formula  space group  system  theory  remark  substitutional energy [eV]
ordered Zr0.5Ti0.5S2  P-3m1, No. 164  P_S center (next to 3 Zr), 1 in 16  PBE+D3(BJ)  -  2.48
ZrSSe  P1  Al substituting for Zr (next to 3 S and 3 Se), 1 in 12  r2SCAN+rVV10  doubtful: it includes the strain energy of another functional's geometry  3.34
ordered In0.5Al0.5Sb  R3m, No. 160  Ge_Al center, 1 in 7  DFT (PBEsol)  doubtful  0.87
cubic SrTiO3  Pm-3m, No. 221  Sb_Ti center, 1 in 7  r2SCAN meta-GGA  -  6.37
SnSi5C6  P3m1, No. 156  B_Si center (site 1 of 5), 1 in 15  DFT-LDA  doubtful: it includes the strain energy of another functional's geometry  2.04
paraelectric SbSI  -  Sn_Sb center, 1 in 8  rev-vdW-DF2  -  0.26
CoNi3Si8  Pmmm, No. 47  Sb_Si center (next to 4 Ni), 1 in 16  DFT (PBE)  doubtful: it includes the strain energy of another functional's geometry  2.05
InAlPAs  R3m  Zn substituting for In, 1 in 7  revTPSS  doubtful: it includes the strain energy of another functional's geometry  0.74
B2AlAsSb2  P3m1, No. 156  Se_Sb center (4-fold site), 1 in 8  DFT (PBEsol)  -  0.87
BaAl4  I4/mmm, No. 139  Zn_Al center (5-fold site), 1 in 20  PET-MAD-S 1.6 (machine-learned potential)  -  -0.10
ordered Si0.5Ge2.5N4  Pm, No. 6  O_N center (site 1 of 8), 1 in 16  DFT (PBEsol)  -  -0.43
TaMoSe2Te2  P3m1, No. 156  Br_Te center (next to 3 Ta), 1 in 8  DFT-LDA  doubtful: it includes the strain energy of another functional's geometry  -1.69
NbWGeSi3  Pm  Sb substituting for Si (next to 4 Ge, 3 Nb, 1 Si and 2 W), 1 in 12  DFT (PBEsol)  -  1.46
In2AlN3  P3m1, No. 156  Si_Al center, 1 in 4  SevenNet-l3i5+D3(BJ) (machine-learned potential)  -  0.75
Ga3AsSb2  P3m1  Mg substituting for Ga (next to 1 As and 3 Sb), 1 in 12  PET-OMAD-S (machine-learned potential)  -  0.43
Si5C  I-4m2, No. 119  As_C center, 1 in 5  DFT (PBEsol)  -  -1.89
Sc5AlN6  C2/m, No. 12  Se_N center (next to 6 Sc), 1 in 12  PBE+D2  doubtful: it includes the strain energy of another functional's geometry  3.52
ordered InSe0.75S0.25  P3m1, No. 156  Bi_Se center (site 1 of 3), 1 in 12  PBE+D3(BJ)  -  2.02
ordered Al0.25In0.75N  P-43m, No. 215  Ge_Al center, 1 in 4  r2SCAN+rVV10  doubtful  2.81
A15 V3Ge  Pm-3n  Si substituting for Ge, 1 in 8  r2SCAN meta-GGA  -  -0.52
ZrSnSe4  P2/m, No. 10  Bi_Sn center, 1 in 4  DFT-LDA  doubtful: it includes the strain energy of another functional's geometry  0.30
SiC  Cmc21, No. 36  B_C center (site 1 of 2), under +2% of biaxial strain in the (11-20) plane, 1 in 16  TPSS  doubtful: it includes the strain energy of another functional's geometry  2.08
LuGaAl2O6  R3  Si substituting for Ga, 1 in 4  DFT (PBE)  -  0.96
Ga4TeSe3  P3m1  S substituting for Se (site 2 of 3), 1 in 12  PBE+D3(BJ)  doubtful  -0.22